r²SCAN with spin–orbit coupling predicts that MnAu3Zn2 (P4/mmm) has a mL(Mn) with spins along the c direction of 0.003 μB and an orbital magnetic moment of manganese with spins along the a axis of -0.006 μB. r²SCAN predicts that Ti3Ir2Ga3 (P-62m, hexagonal) has a principal component of the electric field gradient at the iridium site of 9.87 ×10²¹ V/m² and an EFG asymmetry (Ir) of 0.00. r²SCAN+U+rVV10 predicts that Rb6Co3Cl14 (P1, triclinic) has an average Bader volume of Rb of 27.3 Å3, an average Bader volume of Co of 11.2 Å3 and an average Bader volume of Cl of 33.9 Å3. r²SCAN predicts that the 197Au Mössbauer spectrum of Na2AuNpO6 (C2/m) has a quadrupolar splitting for Au of 1.47 mm/s, a principal component of the electric field gradient at the gold site of 13.7 ×10²¹ V/m² and an EFG asymmetry (Au) of 0.29. r²SCAN+rVV10 predicts that the Mo2C(101)/Sb(0001) interface has an interfacial work of separation of 1.55 J/m², a work of adhesion (capped at twice the metal surface energy) of 0.60 J/m² and an equilibrium contact angle of 0 degrees. r²SCAN predicts that Ti3MoIr2 (Cmmm, orthorhombic) has a principal component of the electric field gradient at the iridium site of 18.4 ×10²¹ V/m² and an EFG asymmetry (Ir) of 0.03. r²SCAN+rVV10 with HSE06 band edges predicts that Pnma LaYO3(100) on Ia-3d Y3Al5O12(110) (remark: this method missed its lab check) has a conduction-band edge of LaYO3 above that of Y3Al5O12 of 0.60 eV. r²SCAN gives CsOsIrP2 (I-4m2, tetragonal) an Os NQCC (absolute value) of 370 MHz, a highest zero-field quadrupole resonance frequency of the Os nuclei of 185 MHz, a principal component of the electric field gradient at the iridium site of 24.3 ×10²¹ V/m², an EFG asymmetry (Ir) of 0.00, an Ir NQCC (absolute value) of 480 MHz and a highest zero-field quadrupole resonance frequency of the Ir nuclei of 240 MHz. r²SCAN with spin–orbit coupling predicts that VCrRhPt (I-4m2, tetragonal) has a mL(Cr) with spins along the c direction of 0.003 μB and an orbital magnetic moment of chromium with spins along the a axis of 0.012 μB. r²SCAN with spin–orbit coupling predicts that holes in the valence band of hexagonal GeSb4Te7 (remark: The undoped crystal's own electrons and holes change the coefficient by 10 μV/K or more up to 10¹⁸ per cm³ at 300 K, up to 10¹⁹ at 600 K and up to 10²⁰ at 900 K, and the second set's often at heavier doping and lower temperature too. Those values hang on the gap, and on giving electrons and holes the same relaxation time. r2SCAN usually makes a gap too narrow. HSE06 gives these bands a gap of 0.10 eV) has a (S²σ/τ)_max at T = 600 K of 34 ×10¹⁰ W/(m K² s) and a (S²σ/τ)_max at T = 900 K of 42 ×10¹⁰ W/(m K² s). r²SCAN predicts that La12Ir6Sn (Im-3) has a principal component of the electric field gradient at the iridium site of 29.7 ×10²¹ V/m² and an EFG asymmetry (Ir) of 0.53. r²SCAN predicts that Zr3CoIr2Al3 (P-62m) has a principal component of the electric field gradient at the iridium site of 41.1 ×10²¹ V/m², an EFG asymmetry (Ir) of 0.00, an Ir NQCC (absolute value) of 811 MHz and a highest zero-field quadrupole resonance frequency of the Ir nuclei of 406 MHz. r²SCAN with spin–orbit coupling gives CuAuAl2O4 (P-6m2, hexagonal) (remark: The undoped crystal's own electrons and holes change the coefficient by 10 μV/K or more up to 10¹⁸ per cm³ at 900 K, and the second set's often at heavier doping and lower temperature too. Those values hang on the gap, and on giving electrons and holes the same relaxation time. r2SCAN usually makes a gap too narrow. HSE06 gives these bands a gap of 2.11 eV) an intrinsic a-axis conductivity per unit relaxation time (σa/τ) at T = 600 K of 3.6e-05 ×10¹⁸ per Ω m s and a conductivity-to-relaxation-time ratio (undoped, c direction, 600 K) of 3.9e-05 ×10¹⁸ per Ω m s. r²SCAN with spin–orbit coupling predicts that Cr2MnGa (Imm2, orthorhombic) has an orbital magnetic moment of manganese with spins along the a axis of 0.010 μB and an orbital magnetic moment of manganese with spins along the b axis of 0.010 μB. r²SCAN predicts that Ce3NiPt2Pb2Sn (Amm2, orthorhombic) has an EFG asymmetry (Sn) of 0.75. r²SCAN gives YIr2Al9 (I41/amd) a principal component of the electric field gradient at the iridium site of 15.4 ×10²¹ V/m², an EFG asymmetry (Ir) of 0.34, an Ir NQCC (absolute value) of 304 MHz and a highest zero-field quadrupole resonance frequency of the Ir nuclei of 155 MHz.